Computed values

Crystal; Symmetry; Case; Method; Remark; Result
Ag5NiSn2; R3m; -; PET-OMat-S (machine-learned potential); without LO-TO splitting; top optical phonon 149 cm-1
ZnY2GeN4; I-42m; -; PET-OMat-S (machine-learned potential); -; lowest optical phonon at the zone centre (negative if imaginary) 132.2 cm⁻¹
Mg2PbCl6; P-31m; -; PET-MAD-S 1.6 (machine-learned potential); -; lowest optical phonon at the zone centre (negative if imaginary) 47.77 cm⁻¹
C10H10Cl4N2Pt; C2/m; at 3 GPa; HSE06+D3(BJ); doubtful; hole mass (harmonic mean over directions) 3.895 m_e
Ti2C; P-3m1; -; HSEsol; -; calculated band gap 0.00 eV
Rb3NbO4; I-42m; +1.5% biaxial strain in the (100) plane; r2SCAN; -; calculated band gap 3.71 eV
NaSnF2Br; P21/m; on the lattice of NaSnF2Cl; r2SCAN; -; mean electron mass 0.64 m_e
BaMg2LaMn; P4/mmm; -; PBEsol; doubtful; net moment 0.29 μB/atom
Nb3Ru2Mo4; P-3m1; -; MACE-MPA-0 (machine-learned potential); -; energy of formation 0.00 eV/atom
Co3Si; Fm-3m; on the lattice of Ru3Si; LDA; -; "density of states within about 0.2 eV of the Fermi level 1.705 states/eV per atom; mean Fermi velocity 1.744 10⁵ m/s; spin polarisation near the Fermi level -73.50 %; largest spin moment on one atom 1.703 μB"
ZnIn4As4S; R3m; on the lattice of ZnGa4As4S; HSE06; -; "mean distance to the nearest neighbour 2.415 Å; mean distance from the In site to its 4 nearest neighbours 2.465 Å"
AgZnNbO4; I-4; on the lattice of AgZnVO4; MS-B86bl; -; calculated smallest direct gap 2.824 eV
Hg4ZnSeTe4; R3m; -; GAM; -; volume 36.5 Å³/atom
Rh7Sn3; C2/m; +3% uniaxial strain along [010]; r2SCAN; -; volume 15.6 Å³/atom
RbYbBr3; Pm-3m; -; PBEsol; without LO-TO splitting; top optical phonon 170 cm-1
LiRuBi2O6; R3; -; PBEsol; not the ground state; volume 12.3 Å³/atom